formula; system; method; remark; Bader charge on O in the ground state [e]; atoms-in-molecules (AIM) charge on O with the core vacancy present and its charge counted [e]; adsorbate Bader electron gain in the core-hole state (overstates charge transfer)
hydroxylated α-cristobalite SiO2(101) (single silanols, 4.9 OH/nm²); "O atom (in Cl3H2HfO3Ti; bonded to Ti and Hf) of the adsorbed product of the step Hf-O-H* + TiCl4 → Hf-O-TiCl3* + HCl (earlier: HfCl4 binds at O-H and loses Cl as HCl, then H2O replaces the grafted group's Cl with OH, releasing HCl (three times)), adsorbed at an areal density of 0.61/nm²"; r2SCAN on r2SCAN+rVV10 geometries; the product may have lower forms; -1.12; -0.70; 0.13